First-principles data

pristine Mo(110), reaction AlCl3 → AlCl2* + Cl* at a full inhibitor layer of (dimethylamino)trimethylsilane (bound by SiMe3(NMe2) → SiC5H14N* + ½ H2; 2.0 per nm²), cell footprint 1.54 nm², gas pressure set to 10 Pa by transition-state theory on optB88-vdW//r2SCAN+rVV10 (remark: not checked against measurements; a higher saddle may lie on the way; the inhibitors move aside, over an unknown barrier; with estimated vibrations) -> base-10 logarithm of the reactive sticking coefficient, 250 °C 0.0
amorphous SiO2 with 4.1 OH per nm², HfCl4 adsorbed on a full inhibitor layer of (tert-butyl)(dimethylamino)dimethylsilane (bound by SiMe2(tBu)(NMe2) + H* → SiC6H15* + C2H7N; 2.1 per nm²), less one molecule per cell,, 1.45 nm² cell by r2SCAN+rVV10 (remark: one patch of a glass that a learned potential made; the slab has a lower form) -> nearest-neighbour distance from the molecule's Cl to surface H 2.25 Å, nearest-neighbour distance from the molecule's Hf to surface O 2.36 Å, precursor Hf height above the top non-hydrogen atom of the undisturbed layer -2.6 Å, Q_Bader(adsorbate) -0.03 e